Calculated properties

## ZnCu₂SiTe₃S (space group Cm, No. 8), Co_Si defect
the study of a defect (r2SCAN, against HSE06's band edges) results
ΔH_f of the defect at E_F = E_VBM + E_g/2 in its most favorable growth limit: 1.18 eV
defect formation energy E_f (most stable site, E_F at mid-gap, growth conditions favoring the defect): 1.18 eV

## Ta₃GdO₉ (space group P2₁/m, No. 11)
r²SCAN results
cell volume per atom: 12.6 Å³ per atom